DFT results

monoclinic CuMgNi$_3$O$_5$ [C2/m] by r²SCAN => formation energy -1.41 eV/atom
triclinic C$_2$H$_3$N$_2$Cl$_2$ [P-1] by r²SCAN+D4 => formation energy 0.03 eV/atom
orthorhombic Au$_3$Nb$_4$Ta$_6$W$_2$ [Cmmm] by r²SCAN => formation energy -0.02 eV/atom
orthorhombic Al$_2$LuO$_6$Y [Pmn2$_1$] by GGA-PBE => formation energy -3.27 eV/atom
hexagonal DyInRh [P-62m] by GGA-PBE => formation energy -0.74 eV/atom
GeSiTe3 [F-43m] by GGA-PBE => formation energy -0.03 eV/atom
rhombohedral HgNbO$_3$ [R-3] by r²SCAN+U => formation energy -2.15 eV/atom
orthorhombic Cl$_6$CrMo [Fdd2] by GGA-PBE => formation energy -1.03 eV/atom
triclinic CCl$_6$S [P-1] by r²SCAN+D4 => formation energy -0.19 eV/atom
tetragonal Br$_5$Cs$_2$Mn [I4mm] by r²SCAN+U+rVV10 => formation energy -1.52 eV/atom